First-principles data

r²SCAN+U gives triclinic Ba₃La₇Cr₇Ti₃O₃₀ (P1, no. 1) an electron density of states mass of 5.2 m_e, an effective density of conduction states at 300 K of 3e+20 per cm³, a distance to the next conduction band of its spin of 0.01 eV, a distance to the conduction bottom of the other spin of 0.03 eV, a hole mass of 10 m_e and a hole density of states mass of 9.2 m_e.

r²SCAN predicts that monoclinic CaUMo₄O₁₆ (P2/c, no. 13) has an electron density of states mass of 43 m_e, an effective density of conduction states at 300 K of 7.1e+21 per cm³, a distance to the next conduction band of 0.00 eV, a hole mass of 2.4 m_e, a hole density of states mass of 3.8 m_e and an effective density of valence states at 300 K of 1.8e+20 per cm³.